DFT results

[r2SCAN] LiZr3N4 in I4/mmm: phonon-limited resistivity at 300 K along the best direction in r2SCAN = 19.99 μΩ cm, ratio of the highest to the lowest resistivity by direction in r2SCAN = 1.66, phonon-limited resistivity at 77 K by Ziman's formula in r2SCAN = 1.55 μΩ cm, rise of the phonon-limited resistivity with temperature at 300 K = 0.470 % per K, Drude lifetime of the electrons at 300 K in r2SCAN = 9.7 fs, plasma energy in r2SCAN = 4.67 eV
[r2SCAN] B4CScZr2 in R-3m, no. 166: phonon-limited resistivity at 300 K along the best direction in r2SCAN = 11.28 μΩ cm, ratio of the highest to the lowest resistivity by direction in r2SCAN = 1.01, phonon-limited resistivity at 77 K by Ziman's formula in r2SCAN = 0.42 μΩ cm, rise of the phonon-limited resistivity with temperature at 300 K = 0.537 % per K, Drude lifetime of the electrons at 300 K in r2SCAN = 23.9 fs, plasma energy in r2SCAN = 4.25 eV
[r2SCAN] Al8GeSc3 in C2/m, no. 12: phonon-limited resistivity at 300 K along the best direction in r2SCAN = 11.35 μΩ cm, ratio of the highest to the lowest resistivity by direction in r2SCAN = 1.10, phonon-limited resistivity at 77 K by Ziman's formula in r2SCAN = 1.17 μΩ cm, rise of the phonon-limited resistivity with temperature at 300 K in r2SCAN = 0.395 % per K, Drude lifetime of the electrons at 300 K in r2SCAN = 14.6 fs, plasma energy in r2SCAN = 5.31 eV
[r2SCAN] Nb2ZnZr2 in I4/mmm, no. 139: phonon-limited resistivity at 300 K along the best direction in r2SCAN = 36.54 μΩ cm, ratio of the highest to the lowest resistivity by direction in r2SCAN = 2.71, phonon-limited resistivity at 77 K by Ziman's formula in r2SCAN = 7.72 μΩ cm, rise of the phonon-limited resistivity with temperature at 300 K in r2SCAN = 0.357 % per K, Drude lifetime of the electrons at 300 K in r2SCAN = 4.6 fs, plasma energy in r2SCAN = 4.78 eV
[r2SCAN] B2Mg3O2 in R-3m, no. 166: phonon-limited resistivity at 300 K along the best direction in r2SCAN = 30.61 μΩ cm, ratio of the highest to the lowest resistivity by direction in r2SCAN = 73.06, phonon-limited resistivity at 77 K by Ziman's formula in r2SCAN = 0.89 μΩ cm, rise of the phonon-limited resistivity with temperature at 300 K in r2SCAN = 0.645 % per K, Drude lifetime of the electrons at 300 K in r2SCAN = 15.5 fs, plasma energy in r2SCAN = 2.63 eV
[r2SCAN] B4ScTi in P6/mmm, no. 191: phonon-limited resistivity at 300 K along the best direction in r2SCAN = 6.78 μΩ cm, ratio of the highest to the lowest resistivity by direction in r2SCAN = 1.17, phonon-limited resistivity at 77 K by Ziman's formula in r2SCAN = 0.16 μΩ cm, rise of the phonon-limited resistivity with temperature at 300 K = 0.561 % per K, Drude lifetime of the electrons at 300 K in r2SCAN = 24.2 fs, plasma energy in r2SCAN = 5.33 eV
[r2SCAN] Ca2Cu3Zn8Al6 in R-3m: phonon-limited resistivity at 300 K along the best direction in r2SCAN = 14.28 μΩ cm, ratio of the highest to the lowest resistivity by direction in r2SCAN = 1.03, phonon-limited resistivity at 77 K by Ziman's formula in r2SCAN = 2.04 μΩ cm, rise of the phonon-limited resistivity with temperature at 300 K in r2SCAN = 0.374 % per K, Drude lifetime of the electrons at 300 K in r2SCAN = 18.0 fs, plasma energy in r2SCAN = 4.32 eV
[r2SCAN] CN2Ti3 in C2/c, no. 15: phonon-limited resistivity at 300 K along the best direction in r2SCAN = 12.66 μΩ cm
[r2SCAN] LiSrCu2Sb2 in P-3m1: phonon-limited resistivity at 300 K along the best direction in r2SCAN = 22.33 μΩ cm, ratio of the highest to the lowest resistivity by direction in r2SCAN = 1.94, phonon-limited resistivity at 77 K by Ziman's formula in r2SCAN = 5.17 μΩ cm, rise of the phonon-limited resistivity with temperature at 300 K in r2SCAN = 0.350 % per K, Drude lifetime of the electrons at 300 K in r2SCAN = 14.7 fs, plasma energy in r2SCAN = 3.54 eV
[r2SCAN] DyScHfRu3 in P4mm: phonon-limited resistivity at 300 K along the best direction in r2SCAN = 5.45 μΩ cm, ratio of the highest to the lowest resistivity by direction in r2SCAN = 1.13, phonon-limited resistivity at 77 K by Ziman's formula in r2SCAN = 0.93 μΩ cm, rise of the phonon-limited resistivity with temperature at 300 K in r2SCAN = 0.359 % per K, Drude lifetime of the electrons at 300 K in r2SCAN = 23.8 fs, plasma energy in r2SCAN = 6.03 eV
[r2SCAN] Ga2HfMg in P4/mmm, no. 123: phonon-limited resistivity at 300 K along the best direction in r2SCAN = 9.35 μΩ cm, ratio of the highest to the lowest resistivity by direction in r2SCAN = 1.17, phonon-limited resistivity at 77 K by Ziman's formula in r2SCAN = 1.75 μΩ cm, rise of the phonon-limited resistivity with temperature at 300 K in r2SCAN = 0.358 % per K, Drude lifetime of the electrons at 300 K in r2SCAN = 14.0 fs, plasma energy in r2SCAN = 5.80 eV
[r2SCAN] pyrite-type RhTe2: phonon-limited resistivity at 300 K along the best direction in r2SCAN = 46.14 μΩ cm, ratio of the highest to the lowest resistivity by direction in r2SCAN = 1.00, phonon-limited resistivity at 77 K by Ziman's formula in r2SCAN = 8.69 μΩ cm, rise of the phonon-limited resistivity with temperature at 300 K in r2SCAN = 0.350 % per K, Drude lifetime of the electrons at 300 K in r2SCAN = 6.6 fs, plasma energy in r2SCAN = 4.02 eV
[r2SCAN] HfN4Sc3 in Pm-3m, no. 221: phonon-limited resistivity at 300 K along the best direction in r2SCAN = 11.18 μΩ cm, ratio of the highest to the lowest resistivity by direction in r2SCAN = 1.00, phonon-limited resistivity at 77 K by Ziman's formula in r2SCAN = 0.60 μΩ cm, rise of the phonon-limited resistivity with temperature at 300 K in r2SCAN = 0.515 % per K, Drude lifetime of the electrons at 300 K in r2SCAN = 16.9 fs, plasma energy in r2SCAN = 5.08 eV
[r2SCAN] Cu2InS2Se in Cc, no. 9: phonon-limited resistivity at 300 K along the best direction in r2SCAN = 28.71 μΩ cm
[r2SCAN] Os2Si2Tm in I4/mmm, no. 139: phonon-limited resistivity at 300 K along the best direction in r2SCAN = 16.68 μΩ cm, ratio of the highest to the lowest resistivity by direction in r2SCAN = 1.28, phonon-limited resistivity at 77 K by Ziman's formula = 3.33 μΩ cm, rise of the phonon-limited resistivity with temperature at 300 K in r2SCAN = 0.369 % per K, Drude lifetime of the electrons at 300 K in r2SCAN = 10.9 fs, plasma energy in r2SCAN = 4.79 eV
[r2SCAN] C4ScZr3 in Pm-3m, no. 221: phonon-limited resistivity at 300 K along the best direction in r2SCAN = 8.52 μΩ cm, ratio of the highest to the lowest resistivity by direction in r2SCAN = 1.00, phonon-limited resistivity at 77 K by Ziman's formula in r2SCAN = 0.37 μΩ cm, rise of the phonon-limited resistivity with temperature at 300 K = 0.511 % per K, Drude lifetime of the electrons at 300 K in r2SCAN = 22.7 fs, plasma energy in r2SCAN = 5.03 eV
[r2SCAN] Be5Cu2Ni5Zn2 in P4/mmm, no. 123: phonon-limited resistivity at 300 K along the best direction in r2SCAN = 5.86 μΩ cm, ratio of the highest to the lowest resistivity by direction in r2SCAN = 1.23, phonon-limited resistivity at 77 K by Ziman's formula = 0.68 μΩ cm, rise of the phonon-limited resistivity with temperature at 300 K in r2SCAN = 0.412 % per K, Drude lifetime of the electrons at 300 K in r2SCAN = 24.1 fs, plasma energy in r2SCAN = 5.70 eV
[r2SCAN] Sc3P2S in Immm: phonon-limited resistivity at 300 K along the best direction in r2SCAN = 13.35 μΩ cm, ratio of the highest to the lowest resistivity by direction in r2SCAN = 1.06, phonon-limited resistivity at 77 K by Ziman's formula in r2SCAN = 1.08 μΩ cm, rise of the phonon-limited resistivity with temperature at 300 K in r2SCAN = 0.409 % per K, Drude lifetime of the electrons at 300 K in r2SCAN = 18.0 fs, plasma energy in r2SCAN = 4.44 eV
[r2SCAN] fluorite-type PtSn2: phonon-limited resistivity at 300 K along the best direction in r2SCAN = 11.71 μΩ cm, ratio of the highest to the lowest resistivity by direction in r2SCAN = 1.00, phonon-limited resistivity at 77 K by Ziman's formula in r2SCAN = 2.45 μΩ cm, rise of the phonon-limited resistivity with temperature at 300 K in r2SCAN = 0.344 % per K, Drude lifetime of the electrons at 300 K in r2SCAN = 12.0 fs, plasma energy in r2SCAN = 5.90 eV
[r2SCAN] AlCaLuSi2 in Pnma, no. 62: phonon-limited resistivity at 300 K along the best direction in r2SCAN = 23.18 μΩ cm, ratio of the highest to the lowest resistivity by direction in r2SCAN = 1.30, phonon-limited resistivity at 77 K by Ziman's formula in r2SCAN = 2.75 μΩ cm, rise of the phonon-limited resistivity with temperature at 300 K in r2SCAN = 0.393 % per K, Drude lifetime of the electrons at 300 K in r2SCAN = 20.7 fs, plasma energy in r2SCAN = 3.05 eV
[r2SCAN] CsGe6Te6Ti6 in Fmmm, no. 69: phonon-limited resistivity at 300 K along the best direction in r2SCAN = 16.80 μΩ cm, ratio of the highest to the lowest resistivity by direction in r2SCAN = 326.40, phonon-limited resistivity at 77 K by Ziman's formula in r2SCAN = 3.17 μΩ cm, rise of the phonon-limited resistivity with temperature at 300 K in r2SCAN = 0.378 % per K, Drude lifetime of the electrons at 300 K in r2SCAN = 25.3 fs, plasma energy in r2SCAN = 2.75 eV
[r2SCAN] BBeTi in P6_3/mmc, no. 194: phonon-limited resistivity at 300 K along the best direction in r2SCAN = 13.98 μΩ cm, ratio of the highest to the lowest resistivity by direction in r2SCAN = 1.01, phonon-limited resistivity at 77 K by Ziman's formula in r2SCAN = 0.78 μΩ cm, rise of the phonon-limited resistivity with temperature at 300 K = 0.478 % per K, Drude lifetime of the electrons at 300 K in r2SCAN = 12.1 fs, plasma energy in r2SCAN = 5.37 eV
[r2SCAN] B2CNi2Sm in I4/mmm, no. 139: phonon-limited resistivity at 300 K along the best direction in r2SCAN = 17.81 μΩ cm, ratio of the highest to the lowest resistivity by direction in r2SCAN = 1.89, phonon-limited resistivity at 77 K by Ziman's formula in r2SCAN = 2.52 μΩ cm, rise of the phonon-limited resistivity with temperature at 300 K = 0.417 % per K, Drude lifetime of the electrons at 300 K in r2SCAN = 10.5 fs, plasma energy in r2SCAN = 4.70 eV
[r2SCAN] N5ScTi4 in I4/mmm, no. 139: phonon-limited resistivity at 300 K along the best direction in r2SCAN = 22.62 μΩ cm, ratio of the highest to the lowest resistivity by direction in r2SCAN = 1.07, phonon-limited resistivity at 77 K by Ziman's formula in r2SCAN = 2.01 μΩ cm, rise of the phonon-limited resistivity with temperature at 300 K in r2SCAN = 0.428 % per K, Drude lifetime of the electrons at 300 K in r2SCAN = 4.9 fs, plasma energy in r2SCAN = 6.51 eV